Calculated properties

| Crystal | Case | Theory | Remark | Activation energy for reaction out of the adsorbed state from the Arrhenius equation at 250 °C [eV] | log10 A (s⁻¹), reaction from the adsorbed state, 250 °C | lg(k/s⁻¹) for the reaction starting from the adsorbed state, 250 °C | log10 of the rate constant of the reverse reaction in s⁻¹ at 250 °C | log10 of forward reaction events per site per second at 250 °C, disregarding the reverse reaction |
|---|---|---|---|---|---|---|---|---|
| amorphous SiO₂ with 4.1×10¹⁴ OH/cm² | reaction O-H* + RuO4 → O-RuO3(OH)*, 1.45 nm² cell, gas at 10 Pa | transition-state theory on r2SCAN+rVV10 | this method missed its lab check on sticking probabilities; one patch of a glass that a learned potential made; the slab has a lower form | 1.13 | 11.0 | 0.2 | 12.1 | -5.7 |